Simulation summary

NiPt3Si4 (P21/m), interstitial As by r²SCAN (remark: with one Si atom pushed out of its site, with the framework broken) -> As binding energy (one added atom) -3.35 eV
TiTa2Mo(010) surface (Immm, #71) by the study of adsorption in HSE06 (starting from r2SCAN's structures) -> hydrogen adsorption energy calculated with the HSE06 hybrid functional -1.158 eV
Sb3AsTe6 (P2_1/m, #11) by r2SCANh -> volume 35.2 Å3/atom
Nb3Mo(102) surface (P4/mmm, #123) by r²SCAN -> E_surf 2.45 J/m^2